DFT results

W/Ag(2 ML)/Mo(110) (single adatom, pseudomorphic film); r²SCAN+rVV10 (remark: the adatom is metastable, as it's lower once it enters or rearranges the surface; the added element's arrangement is assumed); energy change when the adatom swaps with a surface atom: -1.230 eV
single Au adatom on 1.5% biaxially tensile-strained Cu(110); r²SCAN+rVV10; energy change when the adatom swaps with a surface atom: 0.050 eV
single Co adatom on Al(111) with Ag in a quarter of its top layer; r²SCAN+rVV10 (remark: a lower site may have been missed; the adatom is metastable, as it's lower once it enters or rearranges the surface; functionals disagree on its spin; the added element's arrangement is assumed); energy change when the adatom swaps with a surface atom: -1.366 eV
a single Cu adatom on Ta(110) with Bi in a quarter of its top layer; r²SCAN+rVV10 (remark: the adatom is metastable, as it's lower once it enters or rearranges the surface; probably depends on the cell's size; the added element's arrangement is assumed); energy change when the adatom swaps with a surface atom: -0.894 eV